First-principles data

Task: estimate the PBEsol ΔSCF on r2SCAN+rVV10 geometries result for a Cl atom (in Cl5W; bonded to W, and to Hf of the surface) of reacted WCl6 (split into Cl5W (on Hf and O) and Cl (on Hf)) on amorphous HfO2 with 6.7 OH per nm² (coverage 0.84 per nm²) (remark: its lab check passed, but had no case like this; one small patch, and a learned potential made the glass; other products may be lower).
Answer: Cl 2p3/2 core-level binding energy (CLBE, from the surface's pre-adsorption vacuum level, aligned to one measured peak) 203.80 eV

Q: What does LAK with a full core hole on r2SCAN geometries give for an O atom (neighbours In at 2.07 Å (which has 5 O), In at 2.12 Å (5 O), In at 2.16 Å (5 O)) in low-density amorphous InGaZnO₄ (4.75 g/cm³) (quenched, defect-free, sample ID 8, 1 eV broadening applied, energy calibrant: measured ZnO peak) (remark: not checked against measurements; a learned potential made the glass)?
A: The σ_peak (O K-edge absorption, 1st of 2 peaks) is 0.90 Mb and the O K-edge absorption cross section at the 2nd of 2 peaks is 0.73 Mb.

Task: estimate the ωB97M-V/SMD//B3LYP-D4 result for the aqueous cleavage of the Si-O bond of Si(NH2)2(OH)-OSiH3 (a cluster model of silicon oxynitride) by HF with H3PO4 (3 further explicit waters, etchant at 1 mol/L, its parts already together, associative path) (remark: this method missed its lab check; no saddle was found, so a constrained structure stands in for it).
Answer: ΔE_elec of TS1 (Si-F formation) vs. separated reactants -72.5 kJ/mol

Q: What does rev-vdW-DF2 give for one substitutional niobium atom on the titanium sublattice 2.8 Å beneath the Si/Ti-terminated (131) facet of TiSi₂ in the C54 structure (a < b < c setting) (remark: this method missed its lab check on pure metals)?
A: The Nb-for-Ti substitution energy vs. solid niobium and titanium is 0.02 eV and the segregation energy relative to the equivalent site 4.6 Å below the surface (negative if this site is favored) is 0.00 eV.

Task: estimate the r2SCAN+rVV10 result for reconstructed α-cristobalite SiO₂(101) bearing NH₂, after adsorption of 4.9 HCl/nm² (in-plane supercell area: 1.63 nm2) (remark: from a provisional projection; the surface is metastable, as it has a lower form).
Answer: bond-averaged H-N ICOHP for added H atoms with N coordination number 1 -8.02 eV and avg. H-N bond order from ICOBI, added H on 1 N 0.71

Q: What does ωB97M-V/SMD//B3LYP-D4 give for the wet-etch step in which aqueous OH⁻ breaks the In-As bond of the InAs cluster model In(OH)₂(H₂O)-AsH₂ (with 3 extra water molecules treated explicitly, 1 mol L⁻¹ etchant, via hydrolysis) (remark: this method missed its lab check; includes the metal's uptake of water; the metal may hold too few waters)?
A: The G_rel(TS1), separated-reactant reference, In–As cleavage, 25 °C is 65.0 kJ/mol.

Task: estimate the r2SCAN+rVV10 result for polar orthorhombic (Pca21) Hf0.5Zr0.5O2 with La on 3.12% of the cation sites and F on 1.56% of the anion sites (stress-free, one quasi-random Zr16Hf15LaO63F cell, uniform polarization reversal with the polar and spacer layers swapping roles).
Answer: mean anion shift relative to the cation sublattice 0.564 angstrom and effective charge of an anion over its travel -1.94 e

Q: What does PBEsol ΔSCF on r2SCAN+rVV10 geometries give for a surface Co atom (bonded to 9 Co, and to Sn of the adsorbate; level with the adsorbate-free surface's top heavy atom; one of 2 alike) beside reacted SnCl4 (split into Sn (on Co) and 4 × Cl (on Co)) on adsorbate-free Co(0001) (θ = 1.19 nm⁻²) (remark: its lab check passed, but had no case like this; other products may be lower; about the mean of a spin-split line)?
A: The Co 2p3/2 relative binding energy (substrate line set to zero) is -0.15 eV.

Q: What does DFT-r2SCAN give for an O atom (bonded to 4 In; 3.16 Å from the defect) at an O vacancy holding one H (charge -1; as H on metal; the missing O was bonded to 4 In; nearest metals In at 2.0 Å, In at 2.3 Å, In at 2.3 Å, In at 2.3 Å and In at 3.6 Å) in amorphous indium gallium oxide with an atomic In:Ga ratio of 3:1 (remark: such values missed their lab check; a learned potential made the glass; it may ionize in a larger cell; metals trap two of the electrons, and in HSE06 such forms are almost never as stable as charge +1)?
A: The oxygen-17 quadrupolar coupling C_Q is -3.49 MHz and the electric field gradient asymmetry parameter is 0.31.

Q: What does rev-vdW-DF2 give for the band of the skeletal bend at Si bonded to C, two O and Si (mixed with the Si-Si stretch of Si bonded to C, two O and Si; the highest in wavenumber of 3 such; one mode per cell) at the reacting site after the step Si-H* + SiPh(OMe)3 → Si-SiPh(OMe)2* + MeOH on H–Si(100)(2×1) with one Si–H bond per dimer atom (slab model with a cell area of 1.2 nm²) (remark: not checked against measurements; the product may have lower forms)?
A: The infrared band strength per cell for out-of-plane polarisation is 45 km/mol.

Task: estimate the DFT-r2SCAN result for an O atom (bonded to 1 In, 1 Ga and 2 Zn; to 1 In, 1 Ga and 1 Zn without the defect; 3.77 Å from the defect) at interstitial H (charge -1; as a hydroxyl; nearest metals Zn at 2.5 Å, Zn at 2.6 Å, Zn at 2.6 Å, Zn at 2.6 Å and In at 2.7 Å) in a-In–Ga–Zn–O with cation ratio In:Ga:Zn = 1:1:2 (remark: such values missed their lab check; a learned potential made the glass; it may ionize in a larger cell; metals trap two of the electrons, and in HSE06 such forms are almost never as stable as charge +1; includes a lasting rearrangement of the glass; the sign means little, as η is near 1).
Answer: oxygen-17 quadrupolar coupling C_Q -2.31 MHz and electric field gradient asymmetry parameter 0.91

Q: What does HSE06 (partly with r2SCAN force constants) + T-matrix and Boltzmann transport give for the point defect Naᵢ in wurtzite GaN (P6₃mc, No. 186) (1×10²⁰ cm⁻³ of defects in the +1 charge state, neglecting phonon-carrier scattering) (remark: the same calculation in r2SCAN missed its lab check on dopants that give free carriers; the defect's scattering is probably a little low)?
A: The phonon thermal conductivity normal to the c-axis at room temperature is 150 W/m·K and the lattice contribution to the thermal conductivity in the c direction at room temperature is 140 W/m·K.

Q: What does r2SCAN+rVV10 give for a near-interface O dangling bond backed by a single Si, SiO₂ on Si₀.₅Ge₀.₅(001) strained to Si (5.3 Å into the amorphous SiO2 from interface 1, total charge 0, reaction: O-H + H′2 → O-H′ + HH′) (remark: one path at one site in one model; the reactants have a lower arrangement; the same calculation in HSE06 missed its lab check)?
A: The E_rel of the initial state (ref. charge-neutral passivated site alone and free H₂) is 0.04 eV.

Q: What does r2SCAN+rVV10 give for monoclinic (P21/c) HfO2 with Y on 12.5% of the cation sites and compensating vacancies on 3.12% of the O sites (clamped to the polar phase's (001) plane at -2% biaxial strain, in its own lowest orientation, one quasi-random Hf28Y4O62 cell) (remark: not checked against measurements)?
A: The shortest lattice parameter of the pseudocubic cell is 4.956 angstrom, the middle pseudocubic lattice parameter is 5.139 angstrom and the max(apc, bpc, cpc) is 5.378 angstrom.

Task: estimate the TASK result for interstitial H near the interface of HfO₂/SiO₂ on Si(001) (in amorphous SiO₂, 1.4 Å from interface 1 (SiO₂ on the top Si(001) surface), bonded to 2 Si for q = +1 and 1 Si for q = -1) (remark: one site in one model; shallow levels aren't counted; its rebonding leaves an atom further out short of a bond; its depth differs with its charge).
Answer: most stable defect charge state with the Fermi energy at the top of the silicon valence band 1 e and q(EF = EC), Si -1 e

Task: estimate the r2SCAN+rVV10 result for Y,Gd-codoped polar orthorhombic (Pca2_1) ZrO₂ with Y on 3.12% and Gd on 3.12% of the cation sites and compensating vacancies on 1.56% of the O sites (0 GPa, one Zr₃₀YGdO₆₃ quasirandom supercell, spatially uniform +P to −P switching, cross-plane oxygen motion through Pbcm) (remark: this method missed its lab check; real films switch at far lower fields).
Answer: intrinsic Ec from the steepest slope of the path (forward) 15.0 MV/cm and intrinsic coercive field for backward switching, from the steepest slope of the energy path 14.0 MV/cm

Q: What does PBEsol on r2SCAN geometries give for the point defect Ca(Ta) in Ta (Im3̄m, No. 229) (remark: not checked against measurements; may not be converged with the cell's size)?
A: The heat of solution of Ca from bulk calcium is 3.15 eV.

Q: What does DFT-r2SCAN give for cubic BN (F-43m) with O on 1.56% of the N sites (1.3×10²¹ cm⁻³) (periodic array of neutral dopants, at the undoped r2SCAN lattice, no spin-orbit coupling) (remark: the same calculation in HSE06 missed its lab check)?
A: The calculated electron-induced band gap change in the pristine host (jellium model, equal carrier density) is -0.011 eV, the Drude effective mass of the pure host with as many conduction electrons on a homogeneous positive background is 0.417 m_e and the unscreened plasma frequency of the undoped host with the same number of electrons in a jellium background is 2.10 eV.

Q: What does harmonic transition-state theory on optB88-vdW//rev-vdW-DF2 give for the surface reaction SiBr₃CH₃(a) → SiBr₃(a) + CH₃(a) on ZrSi₂(021) terminated by Si (cell with c < a < b) (remark: the same calculation in rev-vdW-DF2 missed its lab check on barriers; only an estimate, as no saddle converged; further bonds break past the saddle)?
A: The decadic logarithm of the forward rate coefficient in s⁻¹ at 200 °C is 0.6, the decadic logarithm of the forward rate coefficient in s⁻¹ at 300 °C is 2.7, the decadic logarithm of the forward rate coefficient in s⁻¹ at 400 °C is 4.1, the log10 kb (s⁻¹ per site, unit coverages) at 300 °C is -7.0 and the log10 of the reaction probability per gas-surface collision at 300 °C is -9.2.

Task: estimate the HSE06 on r2SCAN geometries result for a Ga atom (bonded to 4 O; 3.20 Å from the defect) at an O vacancy with one H 2.2 Å away (charge -1; as H on metal; the missing O was bonded to 1 In and 3 Zn; the metals nearest to the vacant site are Zn at 1.5 Å, In at 1.9 Å, Zn at 2.4 Å, Zn at 2.5 Å and Zn at 3.7 Å) in a-In–Ga–Zn–O with cation ratio In:Ga:Zn = 2:1:2 (remark: such values missed their lab check; a learned potential made the glass; metals trap two of the electrons, and in HSE06 such forms are almost never as stable as charge +1; the sign means little, as η is near 1).
Answer: C_Q(⁷¹Ga) 19.2 MHz

Q: What does TASK on r2SCAN geometries give for R3m InGaZnO₄ with Zr substituted for 4% of the In atoms (4.9×10²⁰ cm⁻³) (layered Ga/Zn ordering, periodically repeated neutral impurities, r2SCAN lattice of the pure host crystal, spin-orbit coupling not included) (remark: not checked against measurements)?
A: The centroid of the second-lowest Zr d resonance in the conduction band, measured from the valence band maximum is 5.43 eV, the bottom of the second-lowest Zr d level in the conduction band above the valence band edge is 5.35 eV, the maximum energy of the second-lowest Zr d level within the conduction band above the VBM is 5.52 eV, the filling of the second-lowest Zr d level in the conduction band is 0.0 % and the fraction of the second-lowest Zr d conduction-band state localized on Zr is 63 %.

Q: What does PBEsol on r2SCAN geometries give for silver diffusion by exchange with a vacancy in MoP (P6̄m2, No. 187) (Mo-site substitutional–vacancy pair, vacancy also on the Mo site) (remark: the same calculation in r2SCAN missed its lab check; a structure wasn't relaxed in its final electronic state)?
A: The activation energy of diffusion at a fixed vacancy concentration is 3.85 eV.

Q: What does LAK on r2SCAN geometries give for an O atom (bonded to 1 In, 1 Ga and 1 Zn; 3.25 Å from the defect) at an O vacancy holding two H (charge 0; as one H on metal and a hydroxyl; the missing O was bonded to 2 In and 1 Ga; nearest metals Ga at 1.9 Å, In at 2.3 Å, In at 2.5 Å, Zn at 3.2 Å and Zn at 3.8 Å) in a-In–Ga–Zn–O with cation ratio In:Ga:Zn = 5:1:6 (remark: such values missed their lab check; a learned potential made the glass; it may ionize in a larger cell)?
A: The oxygen-17 quadrupolar coupling C_Q is 3.50 MHz.

Task: estimate the rev-vdW-DF2 result for Al(N(CH₃)₂)3* + ZrF₄* → Al(N(CH₃)₂)3F* + ZrF₃* on Al-terminated D0_23 ZrAl₃(110) (remark: this method puts whole depositions too far uphill).
Answer: reaction energy for separately adsorbed reactants and products 0.94 eV